First-principles data

Boltzmann equation in PET-OMat, on a structure that the potential relaxed and DFT didn't gives Mn2Co3Al [Cmmm] (temperature: 600) (remark: without scattering by electrons or spins; metallic, and in good metals electrons carry most of the heat; the lattice part leaves out scattering by electrons, so may be too high) a lattice thermal conductivity κ_b at 600 K from BTE calculations with an ML potential of 8.14 W/m·K and a lattice thermal conductivity κ_L in the c direction at 600 K from the phonon BTE with a machine learning interatomic potential of 12.60 W/m·K.
Boltzmann equation in PET-OMat, on a structure that the potential relaxed and DFT didn't predicts that MgAlCrO4 [Imma] (temperature: 600) (remark: without scattering by spins) has a lattice thermal conductivity κ_b at 600 K from BTE calculations with an ML potential of 16.03 W/m·K and a lattice thermal conductivity κ_L in the c direction at 600 K from the phonon BTE with a machine learning interatomic potential of 15.63 W/m·K.
Boltzmann equation in PET-OMat, on a structure that the potential relaxed and DFT didn't gives Ni2GeO4 [Fd-3m, No. 227] (temperature: 600) (remark: without scattering by spins) a lattice thermal conductivity κ_b at 600 K from BTE calculations with an ML potential of 12.94 W/m·K and a lattice thermal conductivity κ_L in the c direction at 600 K from the phonon BTE with a machine learning interatomic potential of 12.94 W/m·K.